First-principles data

Q: What does HSE06 give for HgBaNa2Te2 (P-3m1, #164)?
A: The computed minimum vertical gap between the valence and conduction bands is 1.65 eV.